Task: estimate the DFT-PBEsol result for Zr3SSeTe4 (space group P3m1) (+2% biaxial strain in the (0001) plane, other dimensions held).
Answer: near-Fermi-level density of states (DOS, window half-width ≈ 0.2 eV) 0.165 states/eV per atom

Task: estimate the DFT-r2SCAN result for the Ta-V compound Ta₅V (space group P4/mmm) (-3% uniaxial strain along [110]).
Answer: near-Fermi-level density of states (DOS, window half-width ≈ 0.2 eV) 1.406 states/eV per atom, E(ε) − E(0) 7.587 meV per atom and uniaxial stress σ (positive in tension) -4.646 GPa

Task: estimate the HISS+SOC result for cobalt nickel silicide (Co₂NiSi₃) (space group C2/m).
Answer: near-Fermi-level density of states (DOS, window half-width ≈ 0.2 eV) 0.284 states/eV per atom

Q: What does OFR2 give for Sr2Cd4AlInSi2 (space group C2)?
A: The near-Fermi-level density of states (DOS, window half-width ≈ 0.2 eV) is 0.224 states/eV per atom.

Task: estimate the DFT-HSE06 result for the Mg-Ag-Zn compound Mg₂AgZn₃ (space group R3̄m).
Answer: near-Fermi-level density of states (DOS, window half-width ≈ 0.2 eV) 0.221 states/eV per atom

Task: estimate the optB88-vdW result for gold indium silicide (Au₂InSi₃) (space group P4̄m2).
Answer: near-Fermi-level density of states (DOS, window half-width ≈ 0.2 eV) 0.380 states/eV per atom

Q: What does DFT (LDA) give for the Zr-Pd-Cu compound ZrPdCu (space group I4mm)?
A: The near-Fermi-level density of states (DOS, window half-width ≈ 0.2 eV) is 0.511 states/eV per atom and the avg. Fermi velocity vF is 4.174 10⁵ m/s.

Task: estimate the DFT-HSE06 result for the V-W-Ru compound V₄WRu (space group Cmmm).
Answer: near-Fermi-level density of states (DOS, window half-width ≈ 0.2 eV) 0.383 states/eV per atom